Calculated properties

crystal  space group  system  functional  remark  result  experiment
hexagonal GeN2PTi4  P-6m2  -  r2SCAN+rVV10  -  E_form -1.48 eV per atom  -
tetragonal ordered Hf0.5Ti0.5TaGe  P4mm  -  HSE06  -  calculated band gap 0.00 eV  -
orthorhombic Al3As2Sb  Cmc21  -  PBEsol  without LO-TO splitting  top zone-centre optical mode 362 cm-1  -
orthorhombic S2TeY2  Immm  -  MACE-MPA-0 (machine-learned potential)  -  E_form -1.88 eV per atom  -
tetragonal MoNZr  P4/nmm  -0.5% axial strain in the [110] direction  LDA  -  electronic DOS in a window of about ±0.2 eV centered on the Fermi energy 0.431 states/eV per atom  -
monoclinic Mg6S5Te  Cm  -  r2SCAN+D3(BJ)  -  cell volume per atom 24.9 Å^3/atom  -
TiNi2Al9  P-1  -  PET-OMat-S (machine-learned potential)  -  bulk modulus 103 GPa  -
orthorhombic N2Ru2TiV  Imm2  -  r2SCAN+SOC  -  cell volume per atom 11.2 Å^3/atom  -
monoclinic ordered In0.5Ga1.5O3  Cm  -  r2SCAN+rVV10  -  E_form -2.06 eV per atom  -
rhombohedral AcCsSeTe  R3m  -  LAK  -  hole effective mass m_h* harmonically averaged over directions 0.834 m₀  -
tetragonal Cl4Cs2Zn  I4/mmm  -  PBEsol+D3(BJ)  -  hole effective mass m_h* harmonically averaged over directions 0.886 m₀; modulus of rigidity (Hill average) 6.74 GPa; Young's modulus (Voigt–Reuss–Hill average) 18.60 GPa; elastic stiffness c11 43.21 GPa; elastic stiffness c12 14.31 GPa  -
MgHfIrGa  F-43m  -  r2SCAN-L  -  cell volume per atom 16.7 Å^3/atom  -
hexagonal C6Nb5Ta  P-6  -  LDA  doubtful: it includes the strain energy of another functional's geometry  E_form -0.12 eV per atom  -
tetragonal Ag3HfTi2  P4/mmm  using the HfTi2Zn3 cell parameters  optB88-vdW  -  electronic DOS in a window of about ±0.2 eV centered on the Fermi energy 1.049 states/eV per atom; spin polarization ratio near the Fermi energy 10.75 %; largest single-site spin moment (m_max) 0.701 μB  -
WAlO4  P21/c  -  r²SCAN  -  d_min(W–any atom) 1.939 Å  -
rhombohedral CaHfN2  R-3m  -  r²SCAN  -  cell volume per atom 13.0 Å^3/atom  -
triclinic BrCsI3OTa  P1  -  SevenNet-l3i5+D3(BJ) (machine-learned potential)  -  frequency of the lowest Γ-point optical mode (negative values denote imaginary frequencies) 27.44 cm-1  -
orthorhombic CdHg2S3  Imm2  -  PET-OMat-S (machine-learned potential)  -  E_form -0.30 eV per atom  -
Al7P2As3Sb2  R3m  -  HISS  -  calculated band gap 1.23 eV  -
rhombohedral ordered PbSe0.8Te0.2  R-3m  -1% equibiaxial strain in (0001)  PBEsol  without LO-TO splitting  top zone-centre optical mode 148 cm-1  -
tetragonal La2O5Si  I41/amd  -  mBJ  -  calculated band gap 3.70 eV  La2O5Si (P21/c): optical gap = 4.94 eV (undoped, indirect Tauc plot, diffuse reflectance)
tetragonal AlHfInSc  I4/mmm  -  HSE06  -  E_form -0.36 eV per atom  -
tetragonal Pd2SbTi  P4/mmm  -  PET-OMAD-S (machine-learned potential)  without LO-TO splitting  top zone-centre optical mode 234 cm-1  -
AuMg3Zn2  Amm2  -  LDA  without LO-TO splitting  top zone-centre optical mode 339 cm-1  -